First-principles data

Calculations on orthorhombic K2TiO3 (Imm2) with DFT (r2SCAN) yield a heat of formation of -2.57 eV/atom. As measured, K2TiO3 (Cmcm) has a formation enthalpy of -1610 kJ/mol.
Calculations on trigonal YSc5N6 (P-3m1) with optB88-vdW (remark: doubtful: it includes the strain energy of another functional's geometry) yield a heat of formation of -2.21 eV/atom.
With MACE-MPA-0 (machine-learned potential), we obtain for orthorhombic CoPtCu (Imm2) a heat of formation of -0.03 eV/atom.
With OFR2, we obtain for tetragonal Hf2GaSb3 (P-4m2) a heat of formation of -0.51 eV/atom.
With hybrid DFT (HSE06), we obtain for V3In (Pm-3n) a heat of formation of 0.14 eV/atom.
With PET-OMat-S (machine-learned potential), we obtain for tetragonal Ag2MnPbTe4 (I-42m) a heat of formation of -0.14 eV/atom.
With vdW-DF3-opt1, we obtain for Ti2NAs (R3m) a heat of formation of -1.44 eV/atom.
With WC, we obtain for cubic SrMg4Sc (F-43m) a heat of formation of -0.02 eV/atom.
With PET-OMat-S (machine-learned potential), we obtain for rhombohedral Sc4In3N7 (R-3m) a heat of formation of -1.00 eV/atom.
Calculations on tetragonal YPt2Cu (P4/mmm) with hybrid DFT (HSE06) yield a heat of formation of -0.95 eV/atom.
With hybrid DFT (HSE06), we obtain for tetragonal Ti2VWN2 (P4mm) a heat of formation of -0.53 eV/atom.
With DFT (PBEsol), we obtain for cubic MgRuCuSn (F-43m) a heat of formation of -0.06 eV/atom.
With TM, we obtain for HfPtZn2 (F-43m) a heat of formation of -0.56 eV/atom.
Calculations on trigonal CaInAlGe2 (P3m1) with MS0 (remark: doubtful: it includes the strain energy of another functional's geometry) yield a heat of formation of -0.31 eV/atom.
With vdW-DF-cx, we obtain for rhombohedral Be2Zn3Se4Te (R3m) (remark: doubtful: it includes the strain energy of another functional's geometry) a heat of formation of -0.61 eV/atom.
Calculations on Na2GeBr4 (Cmmm) with MS1 yield a heat of formation of -1.25 eV/atom.